Calculations on Re adatom on a free-standing 1T-SnS2 monolayer containing a single top-layer S vacancy (initial adsorption site, atom arriving from below) with r²SCAN+rVV10 (remark: the spin state depends on the k-mesh) yield a m_Hirshfeld(Re) of 1.39 μB and a total magnetic moment of 3 μB.